- a Si dangling bond (backed by two N and one O) near the interface of Si2N2O on Si(001), 3.5 Å into the amorphous Si2N2O from interface 1, total charge 0, reaction: Si• + HCl → Si-Cl + H: HISS (remark: one path at one site in one model; an end point may not be fully relaxed; not checked against measurements) reaction energy referenced to isolated reactants, with the products fully separated 0.87 eV
- gas-phase dissociation SiCl2(NEt2) → SiCl(NEt2) + Cl: ωB97M-V//ωB97X-D3(BJ) (remark: not checked against measurements) bond strength (BDE, 0 K) 2.59 eV
- EtOH adsorbed on Si(111), with one H on each top Si atom, coverage 0.87 per nm², intact: ωB97M-V//r²SCAN+rVV10 (remark: not checked against measurements) adsorption energy E$_{ads}$ (negative = exothermic) -0.25 eV
- Pt/a-HfO$_{2}$/Pt junction with (111)-oriented electrodes, O atom (bonded to 4 Hf at 2.07 to 2.37 Å; 3.1 Å into the amorphous HfO2 from the electrode's outer plane) in a stack: PBEsol ΔSCF on r²SCAN geometries (remark: atoms' shifts narrowly missed their lab check; one small model of the interface; the stack has a lower, rebuilt form; the oxide's binding energies are probably too high) O 1s core-electron binding energy (CEBE) from the Fermi level, with one-line calibration to experiment 530.00 eV
- monoclinic ZrO$_{2}$($\bar{1}$11), hydroxylated (4.5 bridging OH per nm²), reaction O-H* + HfCl4 → O-HfCl3* + HCl, slab cell with a surface area of 1.33 nm²: rev-vdW-DF2//r²SCAN+rVV10 (remark: r2SCAN+rVV10 missed its lab check on barriers; a higher saddle may lie on the way; an unconfirmed saddle; the saddle covers only part of the step; the saddle may be that of another motion) energy of the transition state with respect to the separated reactants -1.96 eV
- HfO$_{2}$ on (001)-oriented Si, O atom (bonded to 2 Hf at 1.92 to 1.97 Å with an angle of 154°; 5.1 Å into the amorphous HfO2 from the interface) in a stack: DFT-HSE06 (remark: one small model of the interface) oxygen partial atomic charge (IAO scheme, ground state) -0.71 e
- Al_Ti in a stack of (010)-oriented m-HfO$_{2}$ between (001)-oriented TiN electrodes, interface 1, first electrode layer from the oxide, 5 nitrogen and 1 oxygen neighbours, N = 9.4×10¹³ cm⁻²: DFT-HSE06 (remark: one site in one model) Bader charge on Al 2.53 e
- a-SiO$_{2}$ (4.1 OH/nm²), reaction [C2H3O2]* + HfCp2Cl2 → Cl* + [C2H3O2]Hf(C5H5)2Cl (HfCp2Cl2 = dichlorobis(cyclopentadienyl)hafnium) at a full inhibitor layer of acetic acid (bound by AcOH + OH* → C2H3O2* + H2O; 3.4 per nm²), slab cell with a surface area of 1.45 nm²: HSE06-D3(BJ)//r²SCAN+rVV10 (remark: not checked against measurements; a spectator ligand has slipped on or left its metal; from a constrained structure, not a true saddle; one patch of a glass that a learned potential made; the slab has a lower form) energy of the transition state with respect to the separated reactants 1.38 eV, reaction barrier from the adsorbed state 2.39 eV
- dissociation of adsorbed NH$_{3}$ into adsorbed NH$_{2}$ and H on NH-precovered Ru(0001) (9.8 NH per nm²), lateral cell area: 1.02 nm²: RPBE//rev-vdW-DF2 (remark: the layer rearranges into a higher form than its reference, and a lower one may exist; the reactant is unbound in this method, so this means little) activation energy from the adsorbed reactant 1.34 eV
- HfO$_{2}$/SiO$_{2}$/Si$_{0.5}$Ge$_{0.5}$(001) (channel strained to Si), model's 4 Si atoms bonded to three Si and one Ge in the Si0.5Ge0.5 in a stack: PBEsol on HSE06 geometries (remark: atoms' shifts narrowly missed their lab check; one small model of the interface; the alloy is an ordered stand-in; the frozen core made Si's shifts 12% too large in test molecules) average Si 2p binding-energy shift in the initial-state approximation, referenced to the mean of the silicon atoms inside the Si$_{0.5}$Ge$_{0.5}$ -0.31 eV, lowest initial-state contribution to the silicon 2p chemical shift from the mean peak position inside the Si$_{0.5}$Ge$_{0.5}$ -0.47 eV, Si 2p core-level BE shift (initial state, highest value, relative to the mean inside the Si$_{0.5}$Ge$_{0.5}$) -0.25 eV
- C-type Y$_{2}$O$_{3}$, Si–O defect pair (Si$_{\mathrm{Y}}$–O$_{\mathrm{i}}$), charge +1, on the Y site with 6 O at 2.25 to 2.33 Å, atom: Y with 7 O at 2.23 to 2.62 Å, 2.6 Å from the defect: r²SCAN ΔSCF (remark: such values missed their lab check, which had only other elements) yttrium 3d core-electron binding energy minus its value at the same site in the defect-free lattice 0.38 eV, Y 3d core-level shift with respect to the site-averaged pristine bulk value 0.35 eV, initial-state contribution to the Y 3d core-level shift relative to the same site in the perfect crystal 0.38 eV, final-state relaxation contribution to the Y 3d BE shift from the perfect-lattice value at the same site 0.00 eV
- the reaction Al(CH3CH(CH2)CH3)(acac)* → Al(CH3CH(CH2)CH3)* + acac* on Al-terminated θ-CuAl2(001), acac: acetylacetonate: rev-vdW-DF2 (remark: this method missed its lab check; DFT didn't follow the whole path) activation energy from the adsorbed reactant 0.89 eV
- argutite (GeO$_{2}$), Si–vacancy defect pair (Si$_{\mathrm{Ge}}$–V$_{\mathrm{O}}$), charge +2, atom: Si with 5 O at 1.65 to 1.76 Å, part of the defect: HSE06 ΔSCF on r²SCAN geometries (remark: such values missed their lab check; the frozen core may make Si's shifts 10 to 20% too large) ΔE$_{B}$(Si 2p) relative to Si_Ge (q = 0) 0.60 eV
- addition reaction WOF$_{4}$ + H$_{2}$ → WH(OH)F$_{4}$ in the gas phase: ωB97X-D3(BJ) Hirshfeld charge q_W in reactant 1 1.01 e, second-reactant H-H bond length for the bond that reacts 0.76 Å, order of the reacting hydrogen-hydrogen bond in the second reactant from Mayer analysis 1.00
- reaction Co(CH3CH(CH2)CH3)Cl* → Co(CH3C(CH2)CH3)Cl* + H* on Al/Co-terminated CoAl(110): rev-vdW-DF2 (remark: the barrier may be too low, as DFT didn't follow the whole path; the saddle is mainly another motion than the bond's breaking) TS C···H distance (bond cleavage) 1.29 Å, ν‡ (magnitude of the imaginary frequency, fixed slab) 52 cm-1, net adsorbate charge at the transition state from Bader analysis -0.91 e, zero-point energy correction to the forward activation energy -0.01 eV
- gaseous POCl, name: chlorooxophosphorus: binary-encounter-Bethe (BEB) theory on Hartree-Fock orbitals with an ωB97M-V threshold (remark: not checked against measurements) total cross section for ionization by electron impact at 100 eV 6.88 Å², total cross section for ionization by electron impact at 200 eV 5.53 Å², total cross section for ionization by electron impact at 500 eV 3.27 Å², total cross section for ionization by electron impact at 1000 eV 1.98 Å²
- the reaction HCHO* → HCO* + H* on Cu(111): optB88-vdW//rev-vdW-DF2 (remark: not checked against measurements) surface reaction energy ΔE, each adsorbate in its own cell 0.29 eV
- cubic Al (space group Fm$\bar{3}$m, No. 225), H_i at the pure edge dislocation, b = (1/2)⟨110⟩,, 1/2⟨110⟩(111) slip system, dislocation line along ⟨112⟩, one defect every 9.8 Å along the dislocation: r²SCAN on PBEsol geometries (remark: this method missed its lab check; may be wrong, to judge by measurements) defect–dislocation interaction energy, with attraction counted as positive 0.18 eV
- missing O atom near the interface of amorphous Al$_{2}$O$_{3}$ with amorphous InGaZnO$_{4}$, 3.8 Å deep in the a-InGaZnO$_{4}$ layer measured from interface 1, bonded to 3 Ga: TASK (remark: one site in one model; shallow levels aren't counted; a nearby site is lower; a lower state of another sort isn't counted; a lower structure may be missing) energetically favored charge state with the Fermi level at the top of the valence band of amorphous InGaZnO$_{4}$ 2 e, stable charge state with the Fermi level at the conduction band minimum of a-InGaZnO$_{4}$ 0.00 e
- InGaZnO$_{4}$ (amorphous), O atom (neighbours Ga at 1.81 Å (which has 3 O), Zn at 2.01 Å (4 O), In at 2.11 Å (5 O); 4.11 Å from the defect) at an O vacancy holding one H (charge 0; as H on metal; the missing O was bonded to 1 Ga and 2 Zn; nearest metals Zn at 1.9 Å, Ga at 1.9 Å, Zn at 2.2 Å, Ga at 2.8 Å and Zn at 2.9 Å): HSE06 on r²SCAN geometries (remark: not checked against measurements; a learned potential made the glass; the structure isn't a minimum in HSE06; this form is never the stable one in HSE06) isotropic component of the ¹⁷O hyperfine tensor -38.9 MHz, principal ¹⁷O HFCC (smallest in magnitude) -25.0 MHz, ¹⁷O hyperfine tensor eigenvalue of second-largest magnitude -25.4 MHz, largest-magnitude principal component of the oxygen-17 hyperfine interaction -66.4 MHz
- atomic H adsorbed on Rh(111) precovered with 1.9 (Cp) per nm², 1.57 nm² cell: rev-vdW-DF2 (remark: this method missed its lab check on clean surfaces) formation energy relative to H$_{2}$(g) -0.50 eV
- orthorhombic Ni$_{2}$Si (space group Pnma, No. 62), C at a vacancy trap on the Ni sublattice, energetically most favorable Ni site: DFT-r2SCAN (remark: not checked against measurements) log10 of the vacancy concentration per host atom required to trap 50% of the C at 100 °C -6.1, log10 of the vacancy concentration per host atom required to trap 50% of the C at 400 °C -3.8, log10 of the vacancy concentration per host atom required to trap 50% of the C at 800 °C -2.8
- O–Tl pair (neutral atoms, isolated), most stable electronic state found, E = 0 for the dissociated atoms: scalar-relativistic MP2 (remark: not checked against measurements; lacks spin-orbit coupling, which matters here) interaction energy at a separation of 0.8 Å 196.1 eV, interaction energy at a separation of 0.9 Å 120.1 eV, interaction energy at a separation of 1 Å 74.00 eV, interaction energy at a separation of 1.1 Å 44.50 eV, interaction energy at a separation of 1.2 Å 25.71 eV, interaction energy at a separation of 1.3 Å 13.83 eV
- gaseous Rh(NH2)2⁺, singlet, cation of: diamidorhodium: ωB97X-D3(BJ) (remark: a ground state's spin is unsure) zero-point energy E$_{ZP}$ 1.410 eV, min. harmonic vib. freq. 160 cm-1, highest harmonic frequency ω$_{max}$ 3600 cm-1
- (111) face of TiN with a full O adlayer, one-third H-capped, occupying the positions of the missing next N layer, C atom (in C2H8N, which has no bond to the surface; bonded to 3 H and N; one of 2 alike) of reacted HNMe2 (turned into C2H8N (with H from the slab, with no bond to the surface)), adsorbed at a surface density of 1.08 × 10¹⁴ per cm²: r²SCAN on r²SCAN+rVV10 geometries (remark: an idealized termination; other products may be lower; the hole is probably overscreened in this small cell; a charge-transfer final state, so the main line may lie higher) net Bader charge of the core-ionized carbon atom, core-hole charge included -0.85 e, extra electrons in the adsorbate's Bader volumes with the core hole relative to the ground state (overestimate of charge transfer) 0.67
- transition state of the gas-phase reaction Si(CH3)3(N(CH3)2) + Si(OH)2(OSiH3)2 → Si(CH3)3(OSi(OH)(OSiH3)2) + HN(CH3)2, singlet path; second reactant: a molecular model of a geminal silanol; surface modeled: silica: ωB97X-D3(BJ) magnitude of ν$_{imag}$ 103 cm-1, Hirshfeld group charge Q of the atoms originating from the first reactant 0.38 e
- gaseous [GaBr3]2, name: gallium tribromide dimer: PBE0-D3(BJ)//ωB97X-D3(BJ) ionisation energy (vertical) 9.97 eV
- the product complex of the gas-phase ligand exchange TaF5 + AlH(CH3)2 → TaHF4 + Al(CH3)2F, singlet: ωB97X-D3(BJ) distance between the Ta and F atoms whose bond is broken in the reaction 2.09 Å, bond order (Mayer) of the Ta–F bond broken on going from reactants to products 0.49, distance between the Al and H atoms whose bond is broken in the reaction 4.08 Å, bond order (Mayer) of the Al–H bond broken on going from reactants to products 0.00, separation of the tantalum and hydrogen atoms between which the reaction forms a bond 1.75 Å, Mayer bond order of the new Ta–H bond made by the reaction 1.00
- amorphous phase of GeS$_{2}$, reaction S-S + HF → S-F + H-S of one molecule with one S-S bond, at one 2.05 Å bond picked for a low transition state and as typical, with the attacked S bonded to 1 S and 1 Ge, and the leaving S to 1 S and 1 Ge at an angle of 100° to the bond, in the product: r²SCAN+rVV10 (remark: a learned potential made the glass) S–S distance between the attacked center and the leaving atom 3.14 Å, S–F distance (attacked atom to the molecule's F) 1.68 Å, distance between the F of the molecule and the transferred H 4.23 Å, internuclear distance r from the migrating H to the leaving-group S 1.35 Å
- gas-phase dissociative electron attachment e⁻ + Si(SiMe3)F2 → SiF2 + SiMe3⁻: PBE0-D3(BJ)//ωB97X-D3(BJ) (remark: not checked against measurements) thermodynamic threshold energy at 0 K 0.84 eV
- bare Ag(111), ordered monolayer of the thiol C6H6S (R-SH → RS* + ½ H2, R = phenyl), 4.63 molecules per nm², 2 per cell: r²SCAN+rVV10 on rev-vdW-DF2 geometries (remark: this kind of calculation missed its lab check; without the metal adatoms that real thiolates bind; such changes were mostly too negative) WF shift vs. uncoated substrate -0.75 eV
- dissociation of adsorbed CH$_{2}$CHOH into adsorbed CH$_{2}$COH and H on Ir(111): harmonic transition-state theory on RPBE//rev-vdW-DF2 decadic logarithm of the forward rate coefficient in s⁻¹ at 200 °C 10.9, decadic logarithm of the forward rate coefficient in s⁻¹ at 300 °C 11.3, decadic logarithm of the forward rate coefficient in s⁻¹ at 400 °C 11.6, log10 of the backward rate constant in site⁻¹ s⁻¹ at 300 °C and unit coverages 5.1, base-10 logarithm of the reactive sticking coefficient at 300 °C -3.6